Calculations on the Cu_Sn–Sn_Cu double antisite in kiddcreekite Cu₆SnWS₈ (charge: 0) with r²SCAN yield an energy to exchange two nearby atoms of 3.17 eV.

Calculations on O-site Cl (Cl_O) in tetragonal BaMoO₄ (growth conditions giving the lowest defect formation energy) with r²SCAN with HSE06 band edges yield a formation energy with Fermi level at valence band top (charge +1) of -1.68 eV, a formation energy with Fermi level at valence band top (charge 0) of 1.95 eV and a formation energy with Fermi level at valence band top (charge -1) of 7.71 eV.

Calculations on the (11-20) surface of La3CrWO6S3 in P63/m (ending in half a plane of La over S, from the bulk band edges) with HSE yield an electron affinity of 1.69 eV.

Calculations on an Y-site vacancy (V_Y) in YScO₃ in Ibca (8d: 0.25, 0.03, 0) with r²SCAN with HSE06 band edges (remark: further charges may be stable) yield a transition level above valence band (-2/-3) of 1.96 eV and a transition level below conduction band (-2/-3) of 3.66 eV.

Calculations on the (331) facet of β-PbF₂ (F termination above Pb) with r²SCAN yield a tensile surface stress averaged over directions of 0.1 N/m.

With r²SCAN, we obtain for the (110) surface of LiGaO2 in Pna21 (ending in LiO over Li, from the bulk band edges) an ionization energy of 7.21 eV.

With r²SCAN with HSE06 band edges, we obtain for Sn-site vanadium in Ag₂MgSnS₄ in P4̄2m (growth conditions giving the lowest defect formation energy) a formation energy with Fermi level in mid gap of 0.66 eV.

Calculations on the (101) facet of BaNiPdO₄ in Imma (half a plane of Ni termination above Ba) with r²SCAN+U yield a surface energy of 0.77 J/m².

With r²SCAN, we obtain for the (001) facet of MnRh₅Al₄ in P4/mmm (Rh termination above Al) a work function of 4.18 eV.

With r²SCAN, we obtain for a dilute Cu solute in ZrAl8C7 in R-3m (remark: it replaces Al; with a chemical potential of -0.39 eV for the replaced atom) a heat of solution from its element of 2.52 eV.

With r²SCAN+rVV10 with HSE06 band edges, we obtain for a Te-site vacancy (V_Te) in Sb₂TeSe₂ in R3̄m (growth conditions giving the lowest defect formation energy) (remark: further charges may be stable) a formation energy with Fermi level in mid gap of 1.06 eV.

Calculations on O vacancy in Sr4Ta2O9 in P63/m (site 12i at 0.08 0.35 0.6) with DD-RSH-CAM yield a transition level above valence band (-1/-2) of 6.76 eV and a transition level below conduction band (-1/-2) of 0.86 eV.

With r²SCAN, we obtain for the (010) facet of Sr₂TmSbO₆ in P2₁/c (O termination above O and SrO, from the bulk band edges) (remark: 4f levels left out) an electron affinity of 2.02 eV.

Calculations on a Mg antisite on the Al site (Mg_Al) in MgAl₂Se₄ in R3̄m (growth conditions giving the lowest defect formation energy) with r²SCAN+rVV10 with HSE06 band edges (remark: further charges may be stable) yield a formation energy with Fermi level in mid gap of -0.20 eV.

Calculations on KPuSnS3 in P21/m with r²SCAN+rVV10 yield a magnetisation of 0.33 T.

With HSE, we obtain for O-site N (N_O) in ZnV₂O₆ in Pbcn (8d: 0.08, 0.12, 0.6) (remark: further charges may be stable) a transition level above valence band (+3/-1) of 1.92 eV and a transition level below conduction band (+3/-1) of 1.59 eV.